Computed values

SiGe9 (I-4m2, #119), +0.8% [110] uniaxial strain by PBEsol => lowest optical phonon at the zone centre (negative if imaginary) 61.11 cm⁻¹
NiAs-type IrSb, +1.2% [1-100] uniaxial strain by PBEsol => lowest optical phonon at the zone centre (negative if imaginary) 42.99 cm⁻¹
Ni3C (R-3c) by r2SCAN => lowest optical phonon at the zone centre (negative if imaginary) 135.3 cm⁻¹
Mo3Nb2Ti (Cmmm, #65) by HSE06 => lowest optical phonon at the zone centre (negative if imaginary) 128.1 cm⁻¹
ZnN6 (C2), -2.4% biaxial strain in the (001) plane, other dimensions held by PBEsol => lowest optical phonon at the zone centre (negative if imaginary) 49.73 cm⁻¹, mean electronic relative permittivity 3.205, long-wavelength refractive index (mean over directions) 1.790
InRh3 (Pm-3m, #221), in the Pt3In lattice by rev-vdW-DF2 => lowest optical phonon at the zone centre (negative if imaginary) 92.51 cm⁻¹
CdSe (R3m), -3% uniaxial strain along [1-100] by HSE06 => lowest optical phonon at the zone centre (negative if imaginary) 24.77 cm⁻¹
AuNi (P4/nmm, #129), at 8 gigapascals by HSEsol (remark: doubtful: the run may have ended in a false, metastable or unconverged electronic or spin state) => lowest optical phonon at the zone centre (negative if imaginary) 50.57 cm⁻¹
Mg2CdZn2Te5 (I-4m2) by r2SCAN => lowest optical phonon at the zone centre (negative if imaginary) 34.14 cm⁻¹, mean lattice thermal conductivity at 300 K 6.407 W/(m K), lattice thermal conductivity across the c axis at 300 K 7.511 W/(m K), mean lattice thermal conductivity at 300 K with a single isotope of each element 6.607 W/(m K)
GaIn3Ca2Te8 (Pm, #6), (010) biaxial strain, ε = +3.6% by PBEsol => lowest optical phonon at the zone centre (negative if imaginary) 20.97 cm⁻¹
L12 Pd3V, +0.75% [111] uniaxial strain by PET-OMat-S (machine-learned potential) (remark: not the ground state) => lowest optical phonon at the zone centre (negative if imaginary) 129.5 cm⁻¹
Al2CuAuSe4 (I-4, #82), strained +1.12% in shear between [100] and [001] by r2SCAN => lowest optical phonon at the zone centre (negative if imaginary) 12.05 cm⁻¹
Pb4GeTe5 (I4/mmm, #139) by PBEsol => lowest optical phonon at the zone centre (negative if imaginary) -95.70 cm⁻¹
InSrO6I (P312, #149), in the RaInO6I lattice by GAM => lowest optical phonon at the zone centre (negative if imaginary) 67.21 cm⁻¹, mean electronic relative permittivity 3.256, long-wavelength refractive index (mean over directions) 1.804
IrAgK2Cl6 (P-3m1, #164), +1% strain along [1-100], no Poisson relaxation by r2SCAN => lowest optical phonon at the zone centre (negative if imaginary) -30.57 cm⁻¹
InZn3Mg4 (P4/mmm, #123) by PBEsol => lowest optical phonon at the zone centre (negative if imaginary) 77.35 cm⁻¹
SnCu6Ge (P-6m2, #187) by SevenNet-0 (machine-learned potential) => lowest optical phonon at the zone centre (negative if imaginary) 47.54 cm⁻¹
diamond cubic tin, (110) biaxial strain, ε = +0.5% by PET-OMat-S (machine-learned potential) => lowest optical phonon at the zone centre (negative if imaginary) 175.3 cm⁻¹
InRhPtMg (F-43m, #216) by PET-OMAD-S (machine-learned potential) => lowest optical phonon at the zone centre (negative if imaginary) 122.9 cm⁻¹
MgSrPO4F (C2/c, #15) by HSE06 => lowest optical phonon at the zone centre (negative if imaginary) 51.05 cm⁻¹
MoHf2 (I4/mmm, #139) by PBEsol => lowest optical phonon at the zone centre (negative if imaginary) 86.55 cm⁻¹
barium aluminum tantalate (Fm-3m, #225) by PET-OMat-S (machine-learned potential) => lowest optical phonon at the zone centre (negative if imaginary) 132.8 cm⁻¹, mean lattice thermal conductivity at 300 K 6.697 W/(m K), mean lattice thermal conductivity at 300 K with a single isotope of each element 6.721 W/(m K)
lanthanum orthoantimonate (I4_1/a, #88) by SevenNet-l3i5 (machine-learned potential) => lowest optical phonon at the zone centre (negative if imaginary) 77.86 cm⁻¹
GaInSr (P3m1, #156) by PET-MAD-S 1.6 (machine-learned potential) (remark: doubtful: it relaxed to a cell whose proportions differ from the given one's by over 8%) => lowest optical phonon at the zone centre (negative if imaginary) 60.05 cm⁻¹